First-principles data

formula, symmetry, system, functional, remark, result
diamond cubic Si, Fd-3m, "interstitial Mg, in its lowest form at each charge", HSE06 hybrid DFT, -, "Fermi level above EV at which the stable charge state changes between +2 and +1, for a hydrostatic volume change of -1.5% 0.892 eV; Fermi level above EV at which the stable charge state changes between +2 and +1, for a hydrostatic volume change of +1.5% 0.921 eV; thermodynamic transition level ε(+2/+1) relative to the valence band maximum under -2% biaxial strain in the (001) plane 0.727 eV; thermodynamic transition level ε(+2/+1) relative to the valence band maximum under +2% biaxial strain in the (001) plane 0.672 eV; thermodynamic transition level ε(+2/+1) relative to the valence band maximum, uniaxial stress along [110] giving -1% strain 0.818 eV; thermodynamic transition level ε(+2/+1) relative to the valence band maximum, uniaxial stress along [110] giving +1% strain 0.845 eV"
amorphous SiO2 with one OH group to six Si (modelled as Si36O75H6), -, "reaction Si-O + HF → Si-F + H-O of one molecule with one Si-O bond, at one 1.62 Å bond picked for a low product, with the attacked Si bonded to 4 O, and the leaving O to 2 Si at an angle of 138° to the bond", r2SCAN+rVV10, this method missed its lab check on reaction energies; the glass is a bond-switching model, "Gibbs energy of reaction ΔrG (25 °C, all partial pressures 1 bar) -0.33 eV; Gibbs energy of reaction ΔrG (400 °C, all partial pressures 1 bar) 0.21 eV; Gibbs energy of reaction ΔrG (900 °C, all partial pressures 1 bar) 0.91 eV"
"Cu_3 on O-terminated TiN(111), O filling every site of the next N layer", -, without surface reaction, DFT (PBEsol), the same calculation in r2SCAN+rVV10 missed its lab check; an idealized termination, energy of the heaped or upright form less the flat-lying form -0.19 eV
amorphous TiO2 with 4.1 OH/nm², -, "reaction O-H* + Hf(NMe2)4 → O-Hf(NMe2)3* + HNMe2 (Hf(NMe2)4 = tetrakis(dimethylamido)hafnium) at a full inhibitor layer of aniline (bound by aniline + OH* → C6H6N* + H2O; 2.7 per nm²), less one molecule per cell,, 1.46 nm² surface unit cell", optB88-vdW//r2SCAN+rVV10, not checked against measurements; one patch of a glass that a learned potential made; the separated products may be too high, energy of the separated products relative to the separated reactants -2.11 eV
two-atom system of uncharged In and W in free space, -, "lowest electronic state found, positive when W carries the partial positive charge", scalar-relativistic r2SCAN, -, dipole moment at R = 2.6 Å 0.29 D
atomic Cl adsorbed on bare monoclinic ZrO2(-111), -, coverage 0.75 per nm², r2SCAN+rVV10, -, surface distortion energy 2.09 eV; interaction energy of the strained adsorbate and surface in the distortion/interaction analysis -3.78 eV; non-local van der Waals contribution to the adsorption energy -0.20 eV; change in zero-point energy upon adsorption 0.03 eV; maximum harmonic frequency of the adsorbate 292 cm^-1
zinc-blende ZnTe, -, "P interstitial, under the most favourable growth conditions for the dopant, Δμ_P = 0 eV relative to the elemental phase", r2SCAN+rVV10 with HSE06 band edges, a lower state may be missing; not checked against measurements, defect formation energy at the valence band maximum (q = +1) 2.16 eV; defect formation energy at the valence band maximum (q = -1) 4.06 eV; formation energy for EF in the middle of the band gap 2.90 eV
4H-SiC, -, "Ru replacing Si, lowest formation energy configuration for each q", DD-r2SCAN, not checked against measurements, (+/0) level relative to the valence band maximum 0.87 eV; rate of change with pressure of ET − EV for the (+1/0) level 5 meV/GPa; pressure coefficient of EC − ε(+1/0) -2 meV/GPa
α-quartz SiO2, -, "Cd replacing Si, lowest formation energy configuration for each q", HSE06 hybrid DFT, not checked against measurements, "defect relaxation volume in charge state -1 at EF = E_VBM 27.2 Å^3; V_rel (q = -1, EF = CBM) 10.3 Å^3"
gas-phase reaction AlCl2(NHiPr) → AlHCl2 + HN=CMe2, -, -, ωB97M(2)//PBE0-D3(BJ), not checked against measurements; the saddle lies below the separated products, Δ‡H at 298 K (one step) 132.8 kJ/mol
β-Si3N4(0001) surface with 6.0 NH2 groups and 6.0 NH groups per nm², -, "etch step (*N)2(*NH)SiH + HF(g) + H2O(g) → (*N)2SiHF···*NH2 + H2O(g) (HF adding across the Si-N back bond (to *NH), with H2O as the proton's relay), 1.50 nm² supercell", transition-state theory on rev-vdW-DF2//r2SCAN+rVV10, r2SCAN+rVV10 missed its lab check on barriers; the products lie above the transition state, log10(k/s⁻¹) for barrier crossing from the adsorbed state at 25 °C 1.0; log10(k/s⁻¹) for barrier crossing from the adsorbed state at 250 °C 5.7; log10(k/s⁻¹) for barrier crossing from the adsorbed state at 600 °C 8.2
1L-BN on polar 1L-In2Te3 (α-In2Se3 type), -, "√3×√3 on 1×1 cells, rotated by 30°, the polar layer strained to fit, the polar layer's dipole away from BN, which lies on its sixfold side", r2SCAN+rVV10, not checked against measurements, conduction band offset ΔEc (BN minus polar layer) 3.957 eV; ECB of BN on the vacuum scale (zero in the vacuum beneath the polar layer) 0.160 eV
gas-phase reaction Rh(EtCp)(cod) → Rh(EtCp) + cod, -, "cod: 1,5-cyclooctadiene", a collision-limit estimate on r2SCAN-D4//PBE0-D3(BJ), not checked against measurements, "maximum possible log10 k∞ at 200 °C, k∞ in s⁻¹ -20.6; maximum possible log10 k∞ at 300 °C, k∞ in s⁻¹ -13.2; maximum possible log10 k∞ at 400 °C, k∞ in s⁻¹ -8.0"
the gas-phase dissociative electron attachment e⁻ + WO2Me → WO2 + CH3⁻, -, -, r2SCAN-D4//ωB97X-D3(BJ), not checked against measurements, thermodynamic threshold (T = 0 K) 3.47 eV
polar Pca2₁ phase of HfO2 with 6.25 cat.% Sc and compensating vacancies on 1.56% of O sites, -, "(111)-oriented film at 0% biaxial strain, single Hf30Sc2O63 special quasirandom structure", r2SCAN meta-GGA, not checked against measurements, "mean static dielectric constant at fixed strain 21.4; static dielectric constant normal to the film at fixed strain 21.2; ε∞ (mean) 4.67; ε11^S (static, a = long axis) 19.0; low-frequency dielectric constant along [010], clamped cell 22.9; static relative permittivity εr along the polar c-axis at constant strain 22.4"
gaseous PhSH, -, name: benzenethiol, ωB97X-D3(BJ), -, Hirshfeld charge of the SH group 0.02 e; partial charge (Hirshfeld) of the C not bound to any H -0.03 e; lowest net charge of one CH group from Hirshfeld population analysis -0.01 e; maximum Hirshfeld group charge q_max(CH) 0.00 e
Ru(0001) + 1.3 O/nm² (adsorbed on the bare surface), -, surface unit cell of 0.76 nm², rev-vdW-DF2//r2SCAN+rVV10, r2SCAN+rVV10 missed its lab check on level shifts, electronic work function 5.30 eV; ΔΦ relative to the unmodified surface 0.07 eV
amorphous Al2O3 with 7.2 OH groups/nm², -, "F atom (in CHF2; bonded to C; one of 2 alike) of reacted CF2 (turned into CH2F2O (with H2O from the slab, with no bond to the surface)), coverage 0.90 × 10¹⁴ cm⁻²", PBEsol ΔSCF on r2SCAN+rVV10 geometries, "its lab check passed, but had no case like this; one small patch, and a learned potential made the glass; the surface is metastable, as it has a lower form; other products may be lower", F 1s XPS binding energy referred to the vacuum level of the surface before adsorption and calibrated to a single measured peak 693.37 eV
gaseous NiBr2, -, name: nickel dibromide, ωB97M-V//ωB97X-D3(BJ), not checked against measurements; a ground state's spin is unsure; spin-contaminated, adiabatic IP (cation undergoes rearrangement) 10.57 eV
Pt(OH)⁻(g) → Pt(g) + OH⁻(g), -, -, ωB97M-V//ωB97X-D3(BJ), not checked against measurements; a ground state's spin is unsure, reaction energy for dissociation at 0 K 2.92 eV
amorphous InGaZnO4 cooled from the melt at 3 K/ps, -, "O atom (bonded to 3 In and 1 Ga at 1.95 to 2.26 Å), defect-free, melt-quenched sample 7", r2SCAN with semicore states, such values missed their lab check; a learned potential made the glass, nuclear quadrupole coupling constant C_Q of ¹⁷O 2.42 MHz
amorphous In2O3 (a-In2O3), -, "In atom (bonded to 5 O and 1 H; to 6 O without the defect; 2.31 Å from the defect) at an O vacancy holding one H (charge +1; as H on metal; the missing O was bonded to 3 In; nearest metals In at 2.2 Å, In at 2.2 Å, In at 2.3 Å, In at 3.8 Å and In at 3.8 Å)", LAK on r2SCAN geometries, "such values missed their lab check, which had only other elements; a learned potential made the glass", C_Q(¹¹⁵In) 292 MHz
gaseous GaH2(NH2), -, -, PBE0-D3(BJ), -, Ga-H bond length (central atom to ligand) 1.545 Å; Ga-N bond length (central atom to ligand) 1.804 Å; q_IAO of the central Ga 0.64 e; central-atom Ga charge from Bader charge analysis 1.32 e
Cl-terminated monoclinic HfO2(-111) (2.3 terminal and 6.9 bridging Cl nm⁻²), -, "reaction Cl* + BuSH → SBu* + HCl (BuSH = butanethiol), 1.31 nm² surface unit cell", HSE06-D3(BJ)//r2SCAN+rVV10, not checked against measurements; includes the strain of a crowded layer, "final-state energy with products adsorbed, relative to reactants at infinite separation -0.03 eV; energy of the separated products relative to the separated reactants 0.36 eV; product desorption energy 0.39 eV"
cubic BAs, -, "Cu interstitial, [defect] = 1×10²⁰ cm⁻³, q = +1, ignoring scattering from mobile carriers", r2SCAN + T-matrix and Boltzmann transport, this method missed its lab check on dopants that give free carriers, average phonon-defect scattering rate at 1.5 THz 0.44 ns⁻¹; average phonon-defect scattering rate at 2 THz 2.4 ns⁻¹; average phonon-defect scattering rate at 3 THz 190 ns⁻¹; average phonon-defect scattering rate at 4 THz 50 ns⁻¹; average phonon-defect scattering rate at 6 THz 50 ns⁻¹; average phonon-defect scattering rate at 8 THz 35 ns⁻¹
gas-phase dissociation TiCp(OH)3 → Ti(OH)3 + Cp, -, -, r2SCAN-D4//ωB97X-D3(BJ), not checked against measurements, BDE(0 K) 3.06 eV
gas-phase dissociative electron attachment e⁻ + SiH2=NH → SiH2⁻ + NH, -, parent molecule: silanimine, B2GP-PLYP-D3(BJ)//ωB97X-D3(BJ), not checked against measurements, thermodynamic threshold (T = 0 K) 3.65 eV
bilayer heterojunction with a SnS2 top layer and a polar CuInP2Se6 bottom layer, -, "(√3×√3)R30° on (1×1), polar layer strained to fit, with SnS2 on its Cu-bearing face and its dipole pointing toward that face", rev-vdW-DF2 with spin-orbit coupling, not checked against measurements, valence band maximum relative to the vacuum above (at Γ in the supercell's folded zone) -5.691 eV; VBM weight on layer 1 from the bottom 99 %; VBM weight on layer 2 from the bottom 1 %; conduction band minimum relative to the vacuum above (at M in the supercell's folded zone) -5.405 eV; CBM weight on layer 1 from the bottom 9 %; CBM weight on layer 2 from the bottom 91 %
gas-phase reaction Ta(NEt)(OiPr)3 → Ta(NEt)H(OiPr)2 + Me2CO, -, -, transition-state theory on ωB97M-V//PBE0-D3(BJ), not checked against measurements; the saddle lies below the separated products, log10 k∞ (s⁻¹) at 200 °C -7.0; log10 k∞ (s⁻¹) at 300 °C -3.4; log10 k∞ (s⁻¹) at 400 °C -0.9
"Zr-doped t-HfO2 (P42/nmc) at 50% of cation sites, with dopants filling successive neighbouring cation planes perpendicular to the polar-phase c axis", -, unstrained Hf16Zr16O64 supercell, r2SCAN+rVV10, -, "shortest axis of the pseudocubic unit cell 5.064 Å; pseudocubic lattice parameter bpc, with apc ≤ bpc ≤ cpc 5.064 Å; largest pseudocubic lattice parameter 5.188 Å"
one W atom on suspended single-layer 1H-WS2 with one O substituting for S on the upper side, -, -, r2SCAN+rVV10, not checked against measurements; assumes that the spin changes freely; a lower state that displaces an atom of the sheet isn't counted, "permeation barrier across the sheet, referenced to the lowest-energy site 3.80 eV"
I⁺ fragment ion production via e⁻ + GaI2 → GaI + I⁺ + 2e⁻ in the gas phase, -, -, PBE0-D3(BJ)//ωB97X-D3(BJ), not checked against measurements, thermodynamic threshold (T = 0 K) 11.56 eV